First-principles data

When Na₃Ho₂BiO₆ (space group C2/m, No. 12) is calculated with r2SCAN (remark: 4f levels left out), the E_hull is 29 meV per atom, the ρ is 6.95 g/cm3 and the formation energy with SOC is -2.496 eV atom⁻¹.
When Ag₅(AsO₄)Se (space group P4/nmm, No. 129) is calculated with r2SCAN, the K0 is 65 GPa.
We ran r2SCAN shifted to the HSE06 gap on RbGa₃ (space group I4̄m2, No. 119) and found that its n(E ⊥ c) at 589 nm is 4.13 and its real part of the refractive index for E ∥ c at 589 nm is 5.79.
When BiAuF₈ (space group P2₁/m, No. 11) is calculated with r2SCAN, the r2SCAN gap without SOC is 1.74 eV.
We ran r2SCAN on Ac2PH2Br (space group P-3m1) and found that its H 1s-band center vs. VBM (occupied states) is -2.22 eV, its 4p-projected electron count per Br site in the occupied bands is 5.3 and its Br 4p-band center vs. VBM (occupied states) is -4.10 eV.
When Ta₅Se₂ (space group I4/mmm, No. 139) is calculated with r2SCAN+rVV10, the shear modulus of elasticity is 46.8 GPa, the Young's modulus is 120 GPa, the transverse contraction ratio is 0.28, the ρ is 13.4 g/cm3, the bulk modulus is 72.4 GPa and the universal elastic anisotropy (AU) is 2.1.
We ran r2SCAN+rVV10 on TlAg₂Np₃S₈ (space group R3m, No. 160) and found that its magnitude of the spin contribution to the neptunium magnetic moment in the presence of SOC is 2.80 μB and its total spin magnetization with SOC is 8.62 μB per formula unit.
We ran r2SCAN+U+rVV10 on MnSO₃·3H₂O (space group P2₁/c, No. 14) and found that its mean net atomic charge of Mn from Bader analysis is 1.61 e, its mean net atomic charge of H from Bader analysis is 0.64 e, its mean net atomic charge of S from Bader analysis is 2.60 e and its mean net atomic charge of O from Bader analysis is -1.34 e.
We ran r2SCAN on BaV2P2 (space group I4/mmm) and found that its reflection dip wavelength λ_dip is 530 nm and its minimum reflectance of the dip is 33 %.
When SrPtSb₂ (space group P2₁/m, No. 11) is calculated with r2SCAN+rVV10, the CIE 1976 lightness is 73, the CIELAB a* is 2, the b* (CIELAB color) is 1 and the metric chroma C*ab is 2.
When FrLi2I3 (space group P-4m2) is calculated with r2SCAN shifted to the HSE06 gap+SOC, the absorption threshold for vertical transitions at α = 1 μm⁻¹ is 4.64 eV, the theoretical absorption onset energy minus bandgap is 0.05 eV, the absorption threshold for vertical transitions at α = 10 μm⁻¹ is 5.50 eV, the direct contribution to the absorption coefficient at 589 nm is 0.00 per μm and the ideal solar conversion efficiency of a 0.5 micron thick PV cell without phonon-assisted absorption is 0.0 %.
When Rb₂NbBr₂Cl₄ (space group I4/mmm, No. 139) is calculated with r2SCAN+rVV10, the theoretical minimum direct band gap is 0.21 eV.
We ran r2SCAN on Mg3In3Sn2 (space group Pmmm) and found that its 5s-projected local density of states at the Fermi level per eV per indium atom is 0.14, its 5p-projected local density of states at the Fermi level per eV per indium atom is 0.33, its 5s-projected local density of states at the Fermi level per eV per tin atom is 0.080 and its 5p-projected local density of states at the Fermi level per eV per tin atom is 0.48.
When Ti₅TaIn₂ (space group I4/mmm, No. 139) is calculated with r2SCAN, the C11 is 194 GPa, the C12 is 41.7 GPa, the C13 is 95.6 GPa, the C33 is 159 GPa, the C44 is 83.1 GPa and the C66 is 27.3 GPa.
We ran r2SCAN on Ag₆S₂F (space group C2/m, No. 12) and found that its Vzz(S) is 5.09 ×10²¹ V/m², its S-site field-gradient asymmetry parameter is 0.61, its absolute value of eQV_zz/h at the sulfur nucleus is 8.54 MHz, its highest S NQR frequency is 4.53 MHz, its Vzz(F) is -4.30 ×10²¹ V/m² and its F-site field-gradient asymmetry parameter is 0.02.
We ran r2SCAN on Zr₃Co₂Ru (space group Cmmm, No. 65) and found that its minimum zirconium–cobalt bond distance d_min is 2.78 Å and its minimum zirconium–ruthenium bond distance d_min is 2.79 Å.